Simulation summary

| Formula | Symmetry | Case | measured | Functional | Remark | Result |
|---|---|---|---|---|---|---|
| Ta4VFe | C2/m | - | - | SevenNet-0 (machine-learned potential) | - | Voigt–Reuss–Hill shear modulus 44.50 GPa; Hill-averaged Young's modulus 125.3 GPa; VRH Poisson's ratio 0.408; longitudinal acoustic velocity (polycrystalline average) 4.505 km s⁻¹; polycrystalline transverse sound velocity 1.772 km s⁻¹; elastic Debye temperature θD 236.2 K |
| InO3Si | No. 162 | - | - | r2SCAN meta-GGA | - | average volume per atom 13.5 Å³/atom |
| Cr2Nb3 | No. 123 | - | - | PET-OMat-S (machine-learned potential) | - | lowest Γ-point phonon frequency excluding acoustic modes (imaginary reported as negative) 31.22 cm-1 |
| Cu2CdSiS4 | Pmn21 | - | band gap = 2.45 eV (orthorhombic) | GLLB-SC | - | theoretical bandgap energy 2.63 eV |
| AgTeS2 | Pmn21 | at 3 GPa | - | r2SCAN meta-GGA | - | near-Fermi-level density of states (DOS, window half-width ≈ 0.2 eV) 0.212 states/eV per atom |
| IrRh3Al12 | Imm2 | +5.4% shear strain between [100] and [001] | - | r2SCAN meta-GGA | - | near-Fermi-level density of states (DOS, window half-width ≈ 0.4 eV) 0.187 states/eV per atom; strain energy 7.160 meV atom⁻¹; τ 2.788 GPa |
| Al3Hf2Mn4 | No. 164 | spin-polarized, FM | - | MS-B86bl | - | net magnetic moment μ 0.33 μ_B/atom |
| Ag6GaZn | No. 123 | - | - | r2SCAN meta-GGA | - | average volume per atom 16.7 Å³/atom |
| CaH6LuNa | No. 174 | - | - | r2SCAN meta-GGA | - | me* 1.04 m_e |
| FeMnSe3 | No. 36 | - | - | MS-B86bl | - | net magnetic moment μ 0.52 μ_B/atom |
| ordered Mg0.625Cd0.375 | No. 65 | - | - | r2SCAN meta-GGA | - | volumetric mass density 4.486 g/cm³; mean nearest-neighbour (NN) spacing 3.007 Å; cell parameter a 8.041 Å; b 9.226 Å; c 4.579 Å; mean first-shell distance at the Cd site 3.198 Å |
| C4H5N3O2 | P1 | at 4.5 GPa | - | r2SCAN+D3(BJ) | - | theoretical min. direct gap 2.190 eV |
| Ge4Hf3Pt4 | No. 71 | - | - | DFT-LDA | - | near-Fermi-level density of states (DOS, window half-width ≈ 0.4 eV) 0.336 states/eV per atom |
| WO3 | P-421m | - | WO3 (P21/c): electron mass = 0.9 m_e (298 K, approximate value) | r2SCAN meta-GGA | doubtful | me* 0.37 m_e |
| Ni3O4Sr | No. 65 | lattice parameters set to SrCu3O4 values | - | WC | - | net magnetic moment μ 0.28 μ_B/atom |
| AsBaHfO8P | No. 8 | - | - | r2SCAN meta-GGA | doubtful | hole effective mass mh* harmonically averaged over directions 3.874 m_e |